Simulation summary

compound, symmetry, system, functional, calculated smallest direct gap [eV]
Cd2Mg6S5Se3, P3m1, under biaxial strain of +3% in the (0001) plane, PBE0@PBE, 3.056
ScTeCl, -, sheet, HSE, 3.063